DFT results

Formula & Space group & System & Functional & Result \\
\hline
GeC (germanium carbide) & R-3m & +1% uniaxial strain along [1-100] & PBEsol & hole eff. mass (directional harmonic avg.) 0.302 m₀; energy difference ΔE with respect to the unstrained lattice 1.182 meV/atom; longitudinal stress in uniaxial tension (+) or compression (−) 3.559 GPa \\
InScN$_2$ & P4/mmm & - & PBEsol & hole eff. mass (directional harmonic avg.) 0.506 m₀; G$_{VRH}$ 121.1 GPa; Young's modulus (Voigt–Reuss–Hill average) 301.0 GPa; c$_{11}$ 383.8 GPa; c$_{12}$ 82.51 GPa \\
ZrSiC$_2$ & P3m1 & - & PW91 & hole eff. mass (directional harmonic avg.) 0.384 m₀ \\
InB3N4 & P-43m & - & revTPSS & hole eff. mass (directional harmonic avg.) 1.039 m₀ \\